According to PET-MAD-S 1.6 (machine-learned potential), Y$_{2}$Nb$_{2}$N$_{4}$SeS in P3m1 (superlattice period 2 + 2) has a ΔE$_{f}$ of -1.6 eV atom⁻¹.

According to DFT (PBEsol), TaSb$_{2}$ in C2/m has a ΔE$_{f}$ of -0.2 eV atom⁻¹.

According to DFT (PBE), GeSi3 in P3m1 has an effective mass of electrons of 0.28 m₀.

According to rSCAN, NiSi2 in Fm-3m has a calculated bandgap energy of 0.0 eV.

At the PBE+D3(BJ) level, a freestanding sheet of Sb$_{2}$Se$_{3}$ shows a CBM depth below vacuum of 4.8 eV.

According to HSE06 hybrid DFT, a freestanding sheet of BiSbSe$_{3}$ (bilayer, one layer rotated by 180°, Se directly above Sb) has a calculated bandgap energy of 0.9 eV.

According to DFT-LDA, a sheet of CdCl2 (two layers, parallel, Cl over Cl) has a CBM depth below vacuum of 4.6 eV.

At the SevenNet-0 (machine-learned potential) level, SnPbGeSi in Pmm2 (superlattice period 1 + 1) shows a B$_{0}$ of 51 GPa.

According to DFT (PBEsol), V$_{4}$Ga$_{2}$PN in P-3m1 (superlattice period 1 + 1) (remark: doubtful: it includes the strain energy of another functional's geometry) has a ΔE$_{f}$ of -0.6 eV atom⁻¹.

At the DFT (PBE) level, Al1 As3 Ga2 In1 Sb1 in R3m, #160 (m/n superlattice, m = 1, n = 1) shows a ΔE$_{f}$ of -0.2 eV atom⁻¹.

At the revPBE level, BaSrTi$_{2}$O$_{6}$ in P4/mmm (superlattice period 1 + 1) (remark: doubtful) shows a hole effective mass m$_{h}$* harmonically averaged over directions of 1.138 m₀.

In experiments on ZnSe (stilleite, cubic, F-43m), the density is 5.263 g/cm³ (298 K, X-ray cell volume). According to DFT (PBE), 4H-ZnSe in P63mc has a density of 5.077 g cm⁻³, a mean distance to the closest neighbouring atom of 2.483 angstrom, a lattice constant a of 4.054 angstrom, a cell parameter along the c axis of 13.27 angstrom and a mean nearest-neighbour (NN) distance of selenium for a coordination number of 4 of 2.484 angstrom.

According to PBE+D3(BJ), a freestanding sheet of PtSSe (180°-twisted bilayer, Se-on-Se stacking) has an interlayer binding energy E$_{b}$ of the two sheets of 0.510 J/m².

At the r2SCAN+rVV10 level, Cs$_{2}$V$_{2}$I$_{3}$Br$_{3}$ in P-6m2 (superlattice period 1 + 1) shows a magnetic moment per atom of 0.6 μ_B/atom.

At the PBE+D3(BJ) level, a freestanding sheet of ScSbSe$_{2}$Te (bilayer, parallel stacking, Te over Sb) shows an interlayer binding energy E$_{b}$ of the two sheets of 0.379 J/m².

According to DFT (PBEsol), Hf$_{2}$PtAl in Pmmm has a volume per atom of 18 Å3/atom.

According to SevenNet-l3i5+D3(BJ) (machine-learned potential), HfZrSn2S6Se2 in P3m1 (2 + 2 superlattice) has a volume per atom of 23 Å3/atom.

At the PBE+D3(BJ) level, a freestanding sheet of SnSeTe (180°-twisted bilayer, Te-on-Te stacking) shows a lattice constant a of 3.976 angstrom, a mean distance to the closest neighbouring atom of 2.833 angstrom, a separation of the outermost nuclei along the surface normal of 9.369 angstrom and a vertical separation of the two layer centers of 5.981 angstrom.

According to DFT (PBE), CoIr in R-3m (superlattice period 2 + 2) has an orientationally averaged ρλ figure of merit of 5.354 10⁻¹⁶ Ω m², a ρ$_{0λ}$ within the basal plane of 4.859 10⁻¹⁶ Ω m² and a ρλ along the c-axis of 6.724 10⁻¹⁶ Ω m².

At the MACE-MPA-0 (machine-learned potential) level, NbCoPtAl in Pmmm shows a B$_{0}$ of 198 GPa.

At the AM05 level, WMoSe$_{2}$S$_{2}$ in P-6m2 (superlattice period 4 + 4) (remark: doubtful: it includes the strain energy of another functional's geometry) shows a ΔE$_{f}$ of -0.7 eV atom⁻¹.

According to DFT (PBE), Ta$_{2}$CuAgS$_{4}$ in P3m1 (superlattice period 1 + 1) has a ΔE$_{f}$ of -0.7 eV atom⁻¹.

At the DFT (PBE) level, Ga3SbPAs in Pmm2 (1 + 1 superlattice) shows a volume per atom of 25 Å3/atom.

According to DFT (PBE), Ta2W2GeSi7 in Imm2 (1 + 1 superlattice) has a density of states N(E) averaged over approximately E$_{F}$ ± 0.4 eV of 0.245 states/eV per atom.